r²SCAN+rVV10 gives orthorhombic Rb5AsSe4Cl2 [Amm2, #38] an average atomic basin volume of rubidium from Bader analysis of 29.2 Å^3, an average atomic basin volume of arsenic from Bader analysis of 17.7 Å^3, an average atomic basin volume of selenium from Bader analysis of 42.0 Å^3 and an average atomic basin volume of chlorine from Bader analysis of 38.5 Å^3.
r²SCAN+rVV10 gives monoclinic Fr5Br2Cl3 [C2/m, #12] an average atomic basin volume of francium from Bader analysis of 45.0 Å^3, an average atomic basin volume of bromine from Bader analysis of 48.2 Å^3 and an average atomic basin volume of chlorine from Bader analysis of 39.1 Å^3.
r²SCAN+rVV10 predicts that orthorhombic BaCuPuSe3 [Cmcm, #63] has an average atomic basin volume of barium from Bader analysis of 26.8 Å^3, an average atomic basin volume of copper from Bader analysis of 14.8 Å^3, an average atomic basin volume of plutonium from Bader analysis of 20.8 Å^3 and an average atomic basin volume of selenium from Bader analysis of 31.8 Å^3.
r²SCAN+rVV10 gives trigonal PtRh2Te6 [P-31m, #162] an average atomic basin volume of platinum from Bader analysis of 20.9 Å^3, an average atomic basin volume of rhodium from Bader analysis of 17.8 Å^3 and an average atomic basin volume of tellurium from Bader analysis of 27.1 Å^3.
r2SCAN meta-GGA gives triclinic ScZr3Sn [P-1, #2] an average atomic basin volume of scandium from Bader analysis of 14.2 Å^3, an average atomic basin volume of zirconium from Bader analysis of 23.0 Å^3 and an average atomic basin volume of tin from Bader analysis of 31.4 Å^3.
r2SCAN meta-GGA predicts that rhombohedral NaAsF6 has an average atomic basin volume of sodium from Bader analysis of 8.3 Å^3, an average atomic basin volume of arsenic from Bader analysis of 5.0 Å^3 and an average atomic basin volume of fluorine from Bader analysis of 15.7 Å^3.
r²SCAN+rVV10 predicts that triclinic C30H44N2O4 [P-1, #2] has an average atomic basin volume of carbon from Bader analysis of 8.9 Å^3, an average atomic basin volume of hydrogen from Bader analysis of 6.7 Å^3, an average atomic basin volume of oxygen from Bader analysis of 13.5 Å^3 and an average atomic basin volume of nitrogen from Bader analysis of 17.0 Å^3.
r²SCAN+rVV10 gives triclinic C12H21ClN2O [P-1, #2] an average atomic basin volume of carbon from Bader analysis of 9.4 Å^3, an average atomic basin volume of hydrogen from Bader analysis of 5.7 Å^3, an average atomic basin volume of oxygen from Bader analysis of 19.7 Å^3, an average atomic basin volume of nitrogen from Bader analysis of 10.8 Å^3 and an average atomic basin volume of chlorine from Bader analysis of 34.5 Å^3.